Relaxed structures from a DFT study of an ordered monolayer of the carboxylic acid C7H6O2 (R-COOH → RCOO* + ½ H2, R = phenyl) on bare tetragonal W2N(001), of the β-Mo2N type; 3.64 molecules per nm², 2 per cell

They can include metastable forms, forms that only their symmetry keeps from distorting, and reference structures, such as a clean host or a free molecule. Many lattices were held, and may come from another functional. Learned potentials proposed many of the starting structures, and made any amorphous part.

A slab (14 C, 10 H, 12 N, 4 O and 24 W atoms), relaxed in rev-vdW-DF2 with the first 18 atoms held:
64
Lattice="-3.0256 9.0769 0 -6.0513 0 0 0 0 30" pbc="T T F"
W -3.026 0 1
W -6.051 3.026 1
W -3.026 6.051 1
N -1.513 1.513 1.143
N -4.538 4.538 1.143
N -7.564 7.564 1.143
W 0 0 1.286
W -3.026 3.026 1.286
W -6.051 6.051 1.286
W -4.538 1.513 2.96
W -1.513 4.538 2.96
W -4.538 7.564 2.96
N -3.026 0 3.103
N -6.051 3.026 3.103
N -3.026 6.051 3.103
W -1.513 1.513 3.246
W -4.538 4.538 3.246
W -7.564 7.564 3.246
N -4.543 1.508 5.058
N -7.564 4.545 5.096
N -4.531 7.574 5.06
W -3.039 9.069 5.095
W -3.036 3.002 5.161
W -6.039 6.071 5.153
W -3.037 0.009 5.376
W -6.047 3.027 5.365
W -3.053 6.053 5.367
W -1.438 1.528 7.037
W -4.517 4.552 6.999
W -7.549 7.583 7.045
W -1.572 4.54 7.104
W -4.561 1.586 7.161
W -4.681 7.544 7.172
N -3.036 9.023 7.22
N -6.08 5.952 7.336
N -3.029 3.027 7.378
O -1.158 1.673 9.117
O -7.305 7.659 9.121
O -4.933 1.666 9.199
O -5.03 7.742 9.212
C -6.096 1.719 9.757
C -6.193 7.676 9.769
C -6.148 1.917 11.218
H -2.12 2.669 11.178
H -8.29 6.884 11.243
C -6.264 7.628 11.241
H -4.131 1.217 11.54
H -4.254 8.363 11.526
C -1.262 2.432 11.811
C -7.447 7.194 11.864
C -5.03 1.616 12.012
C -5.167 8.025 12.021
C -1.301 2.648 13.186
C -7.527 7.162 13.253
C -5.089 1.806 13.391
C -5.266 8.019 13.411
H -2.199 3.07 13.642
H -2.392 6.812 13.734
H -4.229 1.539 14.008
C -6.247 2.323 13.979
C -6.443 7.584 14.029
H -4.423 8.365 14.013
H -6.286 2.473 15.061
H -6.518 7.58 15.119

A slab (14 C, 10 H, 12 N, 4 O and 24 W atoms), relaxed in rev-vdW-DF2 with the first 18 atoms held:
64
Lattice="-3.0256 9.0769 0 -6.0513 0 0 0 0 30" pbc="T T F"
W -3.026 0 1
W -6.051 3.026 1
W -3.026 6.051 1
N -1.513 1.513 1.143
N -4.538 4.538 1.143
N -7.564 7.564 1.143
W 0 0 1.286
W -3.026 3.026 1.286
W -6.051 6.051 1.286
W -4.538 1.513 2.96
W -1.513 4.538 2.96
W -4.538 7.564 2.96
N -3.026 0 3.103
N -6.051 3.026 3.103
N -3.026 6.051 3.103
W -1.513 1.513 3.246
W -4.538 4.538 3.246
W -7.564 7.564 3.246
N -4.536 1.53 5.064
W -3.037 3.03 5.081
N -1.516 4.533 5.061
N -4.538 7.565 5.092
W -6.023 0.011 5.164
W -6.071 6.023 5.17
W -3.034 0.004 5.369
W -6.058 3.026 5.381
W -3.029 6.043 5.362
W -1.524 1.531 6.983
W -7.541 7.598 7.047
W -4.469 4.543 7.052
W -4.555 7.56 7.096
W -4.615 1.425 7.17
N -3.03 2.973 7.216
W -7.572 4.58 7.169
N -6.037 6.046 7.357
N -3.111 9.045 7.364
O -4.187 4.648 9.141
O -7.266 7.899 9.128
O -4.283 1.099 9.199
O -1.909 4.686 9.203
C -7.048 9.019 9.716
C -3.066 4.682 9.771
H -5.401 7.08 10.58
C -6.296 9.008 10.984
C -3.104 4.76 11.245
C -5.424 7.94 11.256
H -5.148 4.081 11.375
H -7.131 5.485 11.397
H -3.97 1.874 11.599
C -3.296 1.049 11.831
C -4.273 4.412 11.941
C -1.972 5.193 11.954
C -4.566 8.013 12.353
H -3.86 7.204 12.544
C -2.459 1.102 12.942
C -1.571 0.051 13.196
C -4.295 4.468 13.334
C -2.012 5.28 13.344
H -2.486 1.975 13.598
H -5.197 4.169 13.873
H -7.192 5.653 13.888
H -0.89 0.103 14.049
C -3.168 4.906 14.038
H -3.194 4.963 15.129

A slab (14 C, 10 H, 12 N, 4 O and 24 W atoms), relaxed in rev-vdW-DF2 with the first 18 atoms held:
64
Lattice="-3.0256 9.0769 0 -6.0513 0 0 0 0 30" pbc="T T F"
W -3.026 0 1
W -6.051 3.026 1
W -3.026 6.051 1
N -1.513 1.513 1.143
N -4.538 4.538 1.143
N -7.564 7.564 1.143
W 0 0 1.286
W -3.026 3.026 1.286
W -6.051 6.051 1.286
W -4.538 1.513 2.96
W -1.513 4.538 2.96
W -4.538 7.564 2.96
N -3.026 0 3.103
N -6.051 3.026 3.103
N -3.026 6.051 3.103
W -1.513 1.513 3.246
W -4.538 4.538 3.246
W -7.564 7.564 3.246
W -6.033 0.01 5.143
N -4.533 1.521 5.055
W -3.033 3.036 5.134
N -1.522 4.531 5.06
N -4.534 7.555 5.082
W -6.069 6.035 5.154
W -3.025 0.003 5.361
W -6.04 3.018 5.379
W -3.014 6.036 5.369
W -1.543 1.516 6.986
W -4.547 4.532 7.061
W -7.566 7.602 7.052
W -4.517 7.555 7.088
W -4.51 1.428 7.168
W -7.455 4.492 7.175
N -0.064 0.02 7.315
N -3.024 3.034 7.307
N -6.051 6.102 7.309
O -4.811 4.462 9.149
O -7.445 7.874 9.137
O -4.368 1.074 9.213
O -7.085 4.299 9.21
C -5.929 4.381 9.779
C -7.42 8.99 9.781
C -5.886 4.35 11.254
H -3.909 5.212 11.348
H -7.601 6.791 11.322
C -7.377 8.937 11.252
H -1.802 3.481 11.444
H -4.121 1.996 11.473
C -4.747 4.822 11.93
C -7.481 7.701 11.913
C -4.194 1.041 11.997
C -6.977 3.849 11.983
C -4.712 4.806 13.322
C -7.427 7.651 13.303
C -4.137 0.981 13.387
C -6.919 3.807 13.375
H -3.837 5.201 13.845
H -7.498 6.687 13.811
H -1.705 3.387 13.938
H -4.021 1.902 13.963
C -5.792 4.292 14.047
C -7.265 8.827 14.042
H -5.756 4.27 15.139
H -7.22 8.784 15.133

A slab (14 C, 10 H, 12 N, 4 O and 24 W atoms), relaxed in rev-vdW-DF2 with the first 18 atoms held:
64
Lattice="-3.0256 9.0769 0 -6.0513 0 0 0 0 30" pbc="T T F"
W -3.026 0 1
W -6.051 3.026 1
W -3.026 6.051 1
N -1.513 1.513 1.143
N -4.538 4.538 1.143
N -7.564 7.564 1.143
W 0 0 1.286
W -3.026 3.026 1.286
W -6.051 6.051 1.286
W -4.538 1.513 2.96
W -1.513 4.538 2.96
W -4.538 7.564 2.96
N -3.026 0 3.103
N -6.051 3.026 3.103
N -3.026 6.051 3.103
W -1.513 1.513 3.246
W -4.538 4.538 3.246
W -7.564 7.564 3.246
W -9.064 9.074 5.027
N -4.564 1.519 5.054
W -3.057 3.023 5.119
N -1.513 4.537 5.052
N -4.523 7.557 5.062
W -6.048 6.051 5.174
W -6.06 9.068 5.297
W -6.047 3.061 5.381
W -3.027 6.044 5.388
W -1.528 1.472 7.033
W -4.493 4.563 7.047
N -6.044 0.002 7.128
W -7.558 7.634 7.067
W -4.425 1.468 7.154
N -3.005 3.044 7.242
W -1.542 4.587 7.16
W -4.697 7.639 7.185
N -6.063 6.026 7.342
C -2.237 0.024 8.855
C -3.706 0.069 9.042
O -1.59 1.211 9.037
O -4.203 4.68 9.116
O -1.922 4.651 9.214
O -4.65 7.917 9.178
C -4.29 1.34 9.479
H -3.591 2.18 9.541
H -6.783 6.993 9.478
C -7.395 7.903 9.451
C -3.092 4.627 9.761
C -5.318 1.315 10.45
C -8.417 7.986 10.414
H -2.764 7.06 10.832
C -5.84 0.129 10.933
H -5.658 2.272 10.857
C -3.175 4.532 11.231
H -5.2 5.279 11.296
H -7.223 3.771 11.439
H -0.575 0.139 11.691
C -4.363 4.899 11.887
C -2.081 4.058 11.97
C -4.443 4.803 13.274
C -2.18 3.937 13.354
H -5.356 5.113 13.786
H -1.337 3.543 13.926
C -3.357 4.313 14.008
H -3.428 4.228 15.094
